First-principles data

HgZn2S3 (mercury zinc sulfide) (space group No. 43), (010) face, outermost layer HgZnS2, subsurface S by r2SCAN → average surface stress (fxx + fyy)/2 (positive in tension) 0.0 N/m
Hg3Bi4Sb2 (mercury bismuth antimonide) (space group No. 2), (011) face, outermost layer half a plane of Hg, subsurface Bi2Sb, pattern: 1 of 2 that end so by r²SCAN+rVV10 → average surface stress (fxx + fyy)/2 (positive in tension) -0.4 N/m
HoCrB4 (holmium chromium boride) (space group No. 55), (010) face, outermost layer 2 B, subsurface Ho by r2SCAN → average surface stress (fxx + fyy)/2 (positive in tension) 0.2 N/m
tetragonal Heusler Rh2FeSb, (112) face, outermost layer Rh2FeSb, subsurface Rh2FeSb by r2SCAN → average surface stress (fxx + fyy)/2 (positive in tension) 2.5 N/m
ThCr2Si2-type SrPd2Sb2 (space group I4/mmm), (103) surface, ending in Pd over Sb by r2SCAN → average surface stress (fxx + fyy)/2 (positive in tension) 0.3 N/m
TiBi intermetallic (space group No. 194), (10-10) face, outermost layer Bi, subsurface 2 Ti by r2SCAN → average surface stress (fxx + fyy)/2 (positive in tension) 1.1 N/m
DyCu4Ag (space group F-43m), (100) surface, ending in half a plane of Ag over 2 Cu by r2SCAN → average surface stress (fxx + fyy)/2 (positive in tension) 0.8 N/m
γ-CoV2O6 (space group P-1), (010) surface, ending in 3 O over V by r²SCAN+U → average surface stress (fxx + fyy)/2 (positive in tension) -0.4 N/m